First-principles data

- Al3IrNi2Sc3 [P-62m, no. 189]: DFT (r2SCAN) plasma energy ħω_p 3.59 eV, root-mean-square Fermi velocity 3.26 ×10⁵ m/s, ρ0λ product 13.3 ×10⁻¹⁶ Ω m², ħω_p,min 2.40 eV, plasma frequency along the direction where it is highest 5.21 eV, ρ × λ (best axis) 6.63 ×10⁻¹⁶ Ω m²
- Mg2Mn3TiS8 [C2/m]: DFT (r2SCAN) plasma energy ħω_p 1.41 eV, root-mean-square Fermi velocity 2.68 ×10⁵ m/s, ρ0λ product 69.8 ×10⁻¹⁶ Ω m², ħω_p,min 1.06 eV, plasma frequency along the direction where it is highest 1.87 eV, ρ × λ (best axis) 43.0 ×10⁻¹⁶ Ω m²
- Cr2Na2As2H [I4/mmm, no. 139]: DFT (r2SCAN) plasma energy ħω_p 2.76 eV, root-mean-square Fermi velocity 6.72 ×10⁵ m/s, ρ0λ product 43.5 ×10⁻¹⁶ Ω m², ħω_p,min 0.05 eV, plasma frequency along the direction where it is highest 3.38 eV, ρ × λ (best axis) 29.0 ×10⁻¹⁶ Ω m²
- Mo3BaAs3 [P63/m, no. 176]: DFT (r2SCAN) plasma energy ħω_p 1.76 eV, root-mean-square Fermi velocity 2.07 ×10⁵ m/s, ρ0λ product 35.2 ×10⁻¹⁶ Ω m², ħω_p,min 1.31 eV, plasma frequency along the direction where it is highest 2.41 eV, ρ × λ (best axis) 19.6 ×10⁻¹⁶ Ω m²
- Ru2FeV3 [Cmmm, no. 65]: DFT (r2SCAN) plasma energy ħω_p 3.14 eV, root-mean-square Fermi velocity 2.53 ×10⁵ m/s, ρ0λ product 14.1 ×10⁻¹⁶ Ω m², ħω_p,min 2.95 eV, plasma frequency along the direction where it is highest 3.32 eV, ρ × λ (best axis) 11.9 ×10⁻¹⁶ Ω m²
- Sc7PS5 [Cmcm, no. 63]: DFT (r2SCAN) plasma energy ħω_p 2.27 eV, root-mean-square Fermi velocity 2.77 ×10⁵ m/s, ρ0λ product 28.2 ×10⁻¹⁶ Ω m², ħω_p,min 1.90 eV, plasma frequency along the direction where it is highest 2.43 eV, ρ × λ (best axis) 24.9 ×10⁻¹⁶ Ω m²
- LiPd2In [I4/mmm]: DFT (r2SCAN) plasma energy ħω_p 6.89 eV, root-mean-square Fermi velocity 11.2 ×10⁵ m/s, ρ0λ product 11.9 ×10⁻¹⁶ Ω m², ħω_p,min 5.92 eV, plasma frequency along the direction where it is highest 8.50 eV, ρ × λ (best axis) 7.87 ×10⁻¹⁶ Ω m²
- Sr4PdAg [C2/c]: DFT (r2SCAN) plasma energy ħω_p 2.56 eV, root-mean-square Fermi velocity 4.08 ×10⁵ m/s, ρ0λ product 32.5 ×10⁻¹⁶ Ω m², ħω_p,min 2.16 eV, plasma frequency along the direction where it is highest 3.07 eV, ρ × λ (best axis) 23.9 ×10⁻¹⁶ Ω m²
- WMo4Cr [P4/mmm]: DFT (r2SCAN) plasma energy ħω_p 6.28 eV, root-mean-square Fermi velocity 7.09 ×10⁵ m/s, ρ0λ product 9.47 ×10⁻¹⁶ Ω m², ħω_p,min 6.21 eV, plasma frequency along the direction where it is highest 6.32 eV, ρ × λ (best axis) 9.38 ×10⁻¹⁶ Ω m²
- RuNb3 [Fm-3m, no. 225]: DFT (r2SCAN) plasma energy ħω_p 5.93 eV, root-mean-square Fermi velocity 6.43 ×10⁵ m/s, ρ0λ product 9.69 ×10⁻¹⁶ Ω m²
- MnFe3 [Pm-3n]: DFT (r2SCAN) plasma energy ħω_p 2.89 eV, root-mean-square Fermi velocity 3.38 ×10⁵ m/s, ρ0λ product 21.9 ×10⁻¹⁶ Ω m², spin polarization of the current 31 %
- GaPd3Mg3 [R-3m, no. 166]: DFT (r2SCAN) plasma energy ħω_p 5.66 eV, root-mean-square Fermi velocity 7.13 ×10⁵ m/s, ρ0λ product 12.3 ×10⁻¹⁶ Ω m², ħω_p,min 5.63 eV, plasma frequency along the direction where it is highest 5.73 eV, ρ × λ (best axis) 12.3 ×10⁻¹⁶ Ω m²
- Ni2IrCu2Zn2 [C2/m]: DFT (r2SCAN) plasma energy ħω_p 4.20 eV, root-mean-square Fermi velocity 4.19 ×10⁵ m/s, ρ0λ product 13.1 ×10⁻¹⁶ Ω m², ħω_p,min 3.31 eV, plasma frequency along the direction where it is highest 4.80 eV, ρ × λ (best axis) 10.9 ×10⁻¹⁶ Ω m²
- PtPdRh2 [P4mm, no. 99]: DFT (r2SCAN) plasma energy ħω_p 6.59 eV, root-mean-square Fermi velocity 3.97 ×10⁵ m/s, ρ0λ product 5.14 ×10⁻¹⁶ Ω m², ħω_p,min 5.91 eV, plasma frequency along the direction where it is highest 6.91 eV, ρ × λ (best axis) 4.63 ×10⁻¹⁶ Ω m²
- Rh2La3Ca2 [C2/m, no. 12]: DFT (r2SCAN) plasma energy ħω_p 2.34 eV, root-mean-square Fermi velocity 3.23 ×10⁵ m/s, ρ0λ product 30.9 ×10⁻¹⁶ Ω m², ħω_p,min 1.68 eV, plasma frequency along the direction where it is highest 2.97 eV, ρ × λ (best axis) 20.5 ×10⁻¹⁶ Ω m²
- Au2AgPdMg4 [R-3m, no. 166]: DFT (r2SCAN) plasma energy ħω_p 6.95 eV, root-mean-square Fermi velocity 11.2 ×10⁵ m/s, ρ0λ product 12.0 ×10⁻¹⁶ Ω m², ħω_p,min 5.97 eV, plasma frequency along the direction where it is highest 7.39 eV, ρ × λ (best axis) 10.8 ×10⁻¹⁶ Ω m²